Q: What does DFT (PBEsol) give for a single W adatom on Cu(111) under 3% of biaxial tension (remark: not checked against measurements)?
A: The hopping diffusion barrier in the easiest direction is 0.026 eV.

Task: estimate the r²SCAN+rVV10 result for a single copper adatom on Ta(110) whose surface layer is a quarter Mg (remark: not checked against measurements; the added element's arrangement is assumed).
Answer: hopping diffusion barrier in the easiest direction 0.778 eV